crystal  case  method  remark  preferred charge state for Fermi level at VBM (β-Ga₂O₃) [e]  stable charge state at EF = CBM of β-Ga₂O₃ [e]
S-decorated V_O near the interface between amorphous Al₂O₃ and the (2̄01) face of β-Ga₂O₃  1.1 Å into the β-Ga2O3 from interface 1  HISS  one site in one model; shallow levels aren't counted  2  0.00
O monovacancy close to the am-SiO₂/beta-Ga₂O₃(2̄01) heterointerface  3.0 Å into the β-Ga2O3 from interface 2, at a site bonded to 4 Ga  TASK  one site in one model; shallow levels aren't counted; includes a wider rearrangement of the stack  2  -1